DFT results

Calculations on CH4 (space group No. 217) (under 0.5 GPa) with vdW-DF yield a calculated direct band gap of 7.859 eV.
With MS1, we obtain for Mo3VSe3Te5 (space group No. 156) (remark: doubtful: it includes the strain energy of another functional's geometry) a formation energy of -0.42 eV/atom.
With HSE06, we obtain for wurtzite-kesterite Cu2ZnSiS4 (-0.5% [100] uniaxial strain) a distance from copper to the furthest atom in its first coordination sphere of 2.377 Å.
With r2SCAN+D3(BJ), we obtain for W3MoS8 (space group No. 44) (under 2 GPa) an atomic volume of 17.3 Å³/atom.
With MACE-MPA-0 (machine-learned potential), we obtain for RhNi3Cu4 (space group No. 139) an atomic volume of 12.0 Å³/atom.
As measured, CrAl4 (phase not stated) has a formation enthalpy of -16.4 kcal/mol (298 K). With RPA@PBEsol, we obtain for CrAl4 (space group No. 87) (moments aligned ferromagnetically) (remark: doubtful: it includes the strain energy of another functional's geometry) a formation energy of -0.07 eV/atom.
Calculations on LaYO3 (space group No. 148) (R-3-type order, 50% pairs of dissimilar atoms) with PBEsol yield a formation energy of -3.52 eV/atom.
Calculations on FePd2 (space group No. 62) with PET-OMat-S (machine-learned potential) (remark: without LO-TO splitting) yield a highest-frequency Γ mode without LO–TO splitting of 217 cm^-1.